Computed values

| Crystal | Symmetry | System | Functional | Remark | Magnetization M [μB per atom] |
|---|---|---|---|---|---|
| orthorhombic Fe₁₂GaGe₃ | Imm2, #44 | ferromagnetically ordered | r²SCAN | - | 1.78 |
| tetragonal SmRuGe | P4/nmm, #129 | - | r²SCAN | - | 2.00 |
| tetragonal TiIr₂Ni | I-4m2, #119 | keeping the TiCo₂Ni lattice | GGA-PBEsol | - | 0.00 |
| cubic vanadium monosulfide | Fm-3m, #225 | - | r²SCAN | not the ground state | 1.50 |
| rhombohedral MnGe₃S₂Te₂ | R-3m, #166 | - | Hartree-Fock | - | 0.62 |
| orthorhombic SrCuO₂ | - | - | HISS | - | 0.25 |
| tetragonal ScNb₄Fe₅ | P4/mmm, #123 | +1.2% [100] uniaxial strain | GGA-PBEsol | - | 0.29 |
| trigonal LaIrSbO₆ | P-31m, #162 | - | r²SCAN | - | 0.11 |
| MnFePt2Ni4 | P-4m2 | - | r²SCAN | - | 1.31 |
| tetragonal LiEu₂Ga₇ | P-4m2, #115 | - | PBE+U | - | 0.00 |
| tetragonal MnAlSn | P4/nmm, #129 | up-up-down-down spin configuration | GAM | - | 0.00 |
| orthorhombic Fe₇Pd | Pmmm, #47 | - | GGA-PBEsol | - | 2.24 |
| monoclinic MnS₆F₂ | C2/m, #12 | (001)-layered antiferromagnetic order | DD-r²SCANH | - | 0.00 |
| D023 MnPd₃ | - | biaxially strained by +2% in the (100) plane | SCAN | - | 1.27 |
| tetragonal FePt₅ | P4/mmm, #123 | - | WC | - | 0.59 |
| cubic Ba₂PtNiO₆ | Fm-3m, #225 | - | r²SCAN-L | - | 0.40 |